First-principles data

Sn₃S₄Se₂, chlorine substitutional on sulfur (Cl(S)) (site 2 of 4) in a sheet, substituted fraction x = 1/12
functional: GGA-PBEsol
remark: doubtful
substitution energy E_sub: -0.65 eV

MoSSe (P-6m2), neutral Li interstitial, 36-atom cell, from the pure elements
functional: LDA
remark: doubtful: it includes the strain energy of another functional's geometry
E_form: -1.15 eV

GeSiCSn (112̄0) (R3m, No. 160), film 3.8 angstroms in thickness
functional: GGA-PBE
surface energy γ: 0.79 J/m²

RbC₈ (101̄0) (P6/mmm, No. 191), film 17.2 angstroms in thickness
functional: LDA
remark: doubtful: it includes the strain energy of another functional's geometry
surface energy γ: 2.93 J/m²